Simulation summary

With DFT (PBEsol), we obtain for the band of the rock of CH3 bonded to N (the 2nd highest in wavenumber of 3 such; one mode per cell) at the reacting site before the step NMe2* → MeN=CH2* + H* (earlier: NMe2 is adsorbed alone) on clean Ru(0001) (1.0 nm² per periodic cell) (remark: not checked against measurements) an out-of-plane IR intensity per cell of 0.0 km/mol.

With DFT (PBEsol), we obtain for the band of the antisymmetric Mo-F stretch of F bonded to Hf and Mo (one mode per cell) at the reacting site after the step MoF6 → MoF5* + F* on bare monoclinic HfO2(-111) (1.3 nm² cell) (remark: not checked against measurements; other bonds also changed, which the equation doesn't show; the product may have lower forms; less sure, as it couples to atoms that were held) an out-of-plane IR intensity per cell of 1.2 km/mol.

With rev-vdW-DF2, we obtain for the band of the Si-O stretch of OH bonded to Si (mixed with the motion of the slab's own bonds; the higher in wavenumber of 2 such; 2 modes per cell) at the reacting site after the step O-SiMe3* + SiCl4 → O-SiCl3* + SiMe3Cl (earlier: SiMe3(NMe2) binds at O-H and loses NMe2 as HNMe2) on α-cristobalite SiO2(101) slab bearing 4.9 single silanols (≡Si-OH) per square nanometer of surface (1.6 nm² per periodic cell) (remark: not checked against measurements; the product may have lower forms) an out-of-plane IR intensity per cell of 5.2 km/mol.

With r2SCAN+rVV10, we obtain for the band of the Si-H stretch of SiH bonded to B, two Si and Sn (one mode per cell) at the reacting site after the step BH3(g) → BH2* + H* (at the two atoms of one dimer (bare Si and bare Sn)) on bare Si(001)-2×1 (2.4 nm² per periodic cell) (remark: not checked against measurements; the product may have lower forms) an out-of-plane IR intensity per cell of 4.2 km/mol.